Simulation summary

Formula  Symmetry  Method  Remark  Enthalpy of formation [eV/atom]
TaGaF$_{6}$  Fm$\bar{3}$m, cubic  DFT-r2SCAN  -  -3.04
Fr$_{2}$BaSrF$_{6}$  Fm$\bar{3}$m, cubic  DFT-PBEsol  -  -3.34
Ba$_{2}$CrNbS$_{5}$O  I4mm, tetragonal  DFT-HSE06  not the ground state; doubtful: it relaxed to a cell whose proportions differ from the given one's by over 8%  -1.70
InSbGeTe$_{4}$  R3m, rhombohedral  vdW-DF2  -  -0.16
Hf2PtPd  Amm2  r2SCAN+SOC  -  -0.96
GaAl$_{2}$PAs$_{2}$  Imm2, orthorhombic  PET-MAD-S 1.6 (machine-learned potential)  -  -0.58
Ti2MoGa2  C2/m  DFT-HSE06  doubtful: it relaxed to a cell whose proportions differ from the given one's by over 8%  -0.34
Sr$_{2}$PdPt  R3m, rhombohedral  DFT-PBEsol  -  -0.54